DFT results

Sc<sub>4</sub>Ti<sub>2</sub>MgZnN<sub>2</sub> in I4/mmm was studied in HISS, where its DOS near E<sub>F</sub> (about ±0.2 eV) equals 0.362 states/eV per atom.
Nb<sub>3</sub>Al<sub>5</sub> in Pmmm was studied in DFT-r2SCAN, where its dimensionless electron–phonon coupling λ<sub>el</sub>-ph equals 0.460 and its mean free path l<sub>e</sub> of conduction electrons at 300 K equals 6.646 nm.